DFT results

r²SCAN gives NbWMo2S8 (P-6m2, #187) a density of states within about 0.4 eV of the Fermi level of 0.181 states/eV per atom. r²SCAN predicts that a neutral Hf vacancy defect (Vac_Hf) in HfTi2N3 (I4/mmm, #139) (30-atom cell) has a density of states within about 0.4 eV of the Fermi level of 0.319 states/eV per atom.